{"compound": "polar orthorhombic hafnium oxide", "space_group": "Pca2_1", "system": "Zr_{Hf}-Al_{Hf} associate", "method": "PBE0", "binding energy (positive if they attract) (Al_Hf(0) + Zr_Hf(0) → Al_Hf–Zr_Hf(0)) [eV]": 0.01, "binding energy (positive if they attract) (Al_Hf(-1) + Zr_Hf(0) → Al_Hf–Zr_Hf(-1)) [eV]": 0.02}
{"compound": "alpha-quartz SiO2", "space_group": "P3221", "system": "P on Si's site next to P on Si's site", "method": "DFT (r2SCAN)", "binding energy (positive if they attract) (P_Si(+1) + P_Si(+1) → P_Si–P_Si(+2)) [eV]": -1.31}
{"compound": "4H-silicon carbide", "system": "Cl_{C}-Al_{Si} associate", "method": "hybrid DFT (HSE06)", "binding energy (positive if they attract) (Al_Si(-1) + Cl_C(+3) → Al_Si–Cl_C(+2)) [eV]": 1.98, "binding energy (positive if they attract) (Al_Si(-1) + Cl_C(+2) → Al_Si–Cl_C(+1)) [eV]": 1.63, "binding energy (positive if they attract) (Al_Si(-1) + Cl_C(+1) → Al_Si–Cl_C(0)) [eV]": 1.33, "binding energy (positive if they attract) (Al_Si(-1) + Cl_C(0) → Al_Si–Cl_C(-1)) [eV]": 0.93, "binding energy (positive if they attract) (Al_Si(-1) + Cl_C(-1) → Al_Si–Cl_C(-2)) [eV]": 0.63}
{"compound": "HZO", "space_group": "Pc", "system": "Sr_{Hf}-Al_{Zr} associate, ordered alloy phase", "method": "PBE0", "binding energy (positive if they attract) (Al_Zr(-1) + Sr_Hf(-2) → Al_Zr–Sr_Hf(-3)) [eV]": -0.03}
{"compound": "monoclinic ZrO2", "space_group": "P21/c", "system": "Al on Zr's site next to N on O's site", "method": "hybrid DFT (HSE06)", "remark": "the host may rearrange around N_O(+3)", "binding energy (positive if they attract) (Al_Zr(-1) + N_O(+3) → Al_Zr–N_O(+2)) [eV]": 2.86}
{"compound": "alpha-alumina", "system": "V_{Al}-C_{Al} associate", "method": "hybrid DFT (HSE06)", "remark": "v_Al(+2) can rearrange into a lower defect; the host may rearrange around v_Al(+2); v_Al can rearrange into a lower defect", "binding energy (positive if they attract) (C_Al(+1) + v_Al(+2) → C_Al–v_Al(+3)) [eV]": 0.74}
{"compound": "β-gallium oxide", "space_group": "C2/m", "system": "Li_{i}-Al_{Ga} associate", "method": "hybrid DFT (HSE06)", "binding energy (positive if they attract) (Al_Ga(0) + Li_i(+1) → Al_Ga–Li_i(+1)) [eV]": 0.00}
{"compound": "diamond cubic silicon", "system": "Cl_{i}-Te_{Si} associate", "method": "hybrid DFT (HSE06)", "binding energy (positive if they attract) (Fermi level at the valence band's top) [eV]": -0.57, "binding energy (positive if they attract) (Fermi level at mid-gap) [eV]": 0.57, "binding energy (positive if they attract) (Fermi level at the conduction band's bottom) [eV]": 1.10, "binding energy (positive if they attract) (between neutral defects) [eV]": 1.10}